According to RPBE//rev-vdW-DF2, RuF5(g) + 9/2 SiHCl3(g) → RuSi(s) + 9/4 SiCl4(g) + 5/4 SiF4(g) + 9/2 HCl(g) (remark: this method missed its lab check, putting depositions too far uphill) has an electronic reaction energy ΔEr of -7.71 eV, a free energy change of the reaction at 200 °C, 1 bar of each gas of -8.83 eV, a free energy change of the reaction at 300 °C, 1 bar of each gas of -9.06 eV and a free energy change of the reaction at 400 °C, 1 bar of each gas of -9.28 eV. According to r2SCAN+rVV10, W(CO)6 adsorbed at the fluorinated (-111) face of monoclinic ZrO2, 18.0 F per square nanometre (associative (non-dissociative) adsorption at 0.75 nm⁻²) (remark: not checked against measurements; the surface is metastable, as it has a lower form; a bond of the surface opens) has an adsorption energy, negative when adsorption is favourable of -0.69 eV. According to rev-vdW-DF2, the reaction Ru(CH3NC(CH3)NCH2)(Me-amd)* → Ru(Me-amd)* + CH3NC(CH3)NCH2* on Ru(0001) (Me-amd: N,N'-dimethylacetamidinate) (remark: this method missed its lab check) has a reaction barrier measured from the adsorbed reactant of 0.96 eV. According to LAK on r2SCAN geometries, an O atom (bonded to 1 In and 4 Zn; 2.99 Å from the defect) at an O vacancy (charge 0; the missing O was bonded to 1 In and 3 Zn; nearest metals Zn at 1.7 Å, Zn at 1.9 Å, In at 2.2 Å, Zn at 2.4 Å and Zn at 3.1 Å) in amorphous In-Zn-O with In:Zn = 1:3 (remark: such values missed their lab check; a learned potential made the glass; it may ionize in a larger cell) has an electric quadrupole coupling constant C_Q of the O-17 nucleus of 1.44 MHz. According to r2SCAN ΔSCF, a pair made of a substitutional S impurity at the O site and a substitutional Ag impurity at the Zn site in wurtzite OZn [#186] (charge -1, atom: Zn with 3 O at 1.97 to 1.98 Å and 1 S at 2.22 Å, 2.2 Å from the defect) (remark: such values missed their lab check, which had only other elements) has a Zn 2p core-level shift relative to the perfect crystal of -0.28 eV, an initial-state term of ΔEB(Zn 2p) (defective minus perfect crystal) of 0.08 eV and a final-state term of the Zn 2p CLS (referenced to the defect-free bulk) of -0.36 eV. At the r2SCAN+rVV10 level, one Bi atom on free-standing monolayer h-BN with a four-atom hole (one N and its three neighbours) whose 6 rim atoms are replaced by O (remark: not checked against measurements; assumes that the spin changes freely) shows an out-of-plane migration barrier through the layer from the landing site of 2.58 eV. According to r2SCAN+rVV10//rev-vdW-DF2, the reaction CHC* → C2* + H* on Al/Ir-terminated IrAl(110) (remark: not checked against measurements) has a reaction energy with each species adsorbed separately of -0.06 eV. According to r2SCAN + a wind-force scattering model, a single Ti self-diffusion hop by the vacancy mechanism in Si3Ti5 [#193] (2.56 Å hop from the Ti 4d site to a symmetry-equivalent site, Δr = (0, 0, 0.5) in fractional coordinates) (remark: this method missed its lab check; may be far off, as the crystal has few carriers; not relaxed in its magnetic state; its sign is often wrong in transition metals) has an electromigration wind-force coefficient K, Z*_wind × ρ, with j parallel to the jump vector (negative = force in the direction of electron flow) of -360 μΩ·cm. At the transition-state theory on r2SCAN+rVV10 level, one Ar atom in non-crystalline HfSiO4 (passing through a ring of 2 Hf, 6 Si and 8 O at one periodic cell's bottleneck, centred 1.48 Å from the nearest atom of the undisturbed structure, closest contact 2.48 Å between Ar of the gas and O of the glass) (remark: not checked against measurements; a learned potential made the glass; bonds of the glass change; uncertain by an order of magnitude or more; a real film may be far more permeable) shows a log₁₀[P/(mol m⁻¹ s⁻¹ Pa⁻¹)] (that cell, dilute gas, 25 °C) of -37.1, a log₁₀[P/(mol m⁻¹ s⁻¹ Pa⁻¹)] (that cell, dilute gas, 200 °C) of -28.5, a log₁₀[P/(mol m⁻¹ s⁻¹ Pa⁻¹)] (that cell, dilute gas, 400 °C) of -24.2 and a log₁₀[P/(mol m⁻¹ s⁻¹ Pa⁻¹)] (that cell, dilute gas, 900 °C) of -19.7. According to HSE06 on r2SCAN geometries, an O atom (bonded to 3 In and 1 Zn; 3.62 Å from the defect) at interstitial H (charge +1; as a hydroxyl; nearest metals Ga at 2.3 Å, In at 2.7 Å, In at 2.8 Å, Ga at 2.8 Å and In at 3.0 Å) in amorphous InGaZnO4 (a-InGaZnO4) (remark: such values missed their lab check; a learned potential made the glass; the sign means little, as η is near 1) has an electric quadrupole coupling constant C_Q of the O-17 nucleus of -2.09 MHz. At the r2SCAN ΔSCF level, interstitial H in cubic Y2O3 [Ia-3] (charge +1, atom: Y with 6 O at 2.17 to 2.68 Å, 3.7 Å from the defect) (remark: such values missed their lab check, which had only other elements) shows an Y 3d BE shift referenced to the same crystallographic site in the pristine host of 0.54 eV, an Y 3d core-level binding energy shift relative to the average over Y sites in the perfect crystal of 0.51 eV, an initial-state contribution to the Y 3d core-level shift relative to the same site in the perfect crystal of 0.54 eV and a core-hole screening component of the yttrium 3d XPS chemical shift vs. the same crystallographic site in the defect-free crystal of 0.00 eV. According to a collision-limit estimate on r2SCAN-D4//PBE0-D3(BJ), the gas-phase reaction Zn(allyl)Cl → ZnCl + allyl (remark: not checked against measurements) has a log10 k∞ (s⁻¹), upper bound, 200 °C of -6.3, a log10 k∞ (s⁻¹), upper bound, 300 °C of -2.1 and a log10 k∞ (s⁻¹), upper bound, 400 °C of 0.8. According to r2SCAN with half a core hole, an O atom (neighbours Zn at 1.90 Å (which has 4 O), In at 2.10 Å (6 O), In at 2.16 Å (6 O)) in amorphous In-Ga-Zn oxide (In:Ga:Zn = 5:1:6) (defect-free, quenched sample 2, 1 eV broadening, energy scale calibrated to ZnO's measured peak) (remark: not checked against measurements; a learned potential made the glass) has a peak absorption cross section at the oxygen K edge (1st peak out of 2) of 1.19 Mb and an oxygen K-edge photoabsorption cross section at peak 2 of 2 of 1.00 Mb. According to optB88-vdW//rev-vdW-DF2, the reaction MoO2Cl2(g) + 2/3 NH3(g) → Mo(s) + 1/3 N2(g) + O2(g) + 2 HCl(g) (remark: this method missed its lab check, putting depositions too far uphill) has an electronic reaction energy ΔEr of 6.13 eV, a free energy change of the reaction at 200 °C, 1 bar of each gas of 4.90 eV, a free energy change of the reaction at 300 °C, 1 bar of each gas of 4.69 eV and a free energy change of the reaction at 400 °C, 1 bar of each gas of 4.48 eV. At the HSE06 on r2SCAN geometries level, the nearest metal to an H on metal at interstitial H (charge -1) in amorphous In-Ga-O with In:Ga = 1:1 (remark: such values missed their lab check, which had only other elements; a learned potential made the glass; some sites include a lasting rearrangement of the glass; most sites probably have a lower form) shows a 6-site mean of the magnitude of C_Q = eQV_zz/h for In-115 where the atom in question is In of 276 MHz, a min abs(C_Q) for ¹¹⁵In over 6 sites where that atom is In of 184 MHz, a ¹¹⁵In quadrupole coupling e²qQ/h (C_Q), largest magnitude among 6 sites occupied by In of 424 MHz and a 1σ scatter of absolute ¹¹⁵In C_Q values over 6 sites occupied by In of 97 MHz. According to ωB97M-V/C-PCM//B3LYP-D4, the NH3 + Si(OH)3(NHSiH3) reaction yielding SiH3(NH2) + Si(OH)3(NH2) in water (solutes in molecular (undissociated) form, 1 M in pure water, implicit solvation only) (remark: checked against only a few measurements) has a free energy of reaction ΔGr (T = 25 °C) of 8.5 kJ mol⁻¹.